Calculated properties

| compound | symmetry | functional | net magnetic moment μ [μB/atom] |
|---|---|---|---|
| tetragonal Fe3Co4H | No. 139 | PBE | 1.8 |
| tetragonal NaAlSe2 | No. 140 | HSE06 | 0.0 |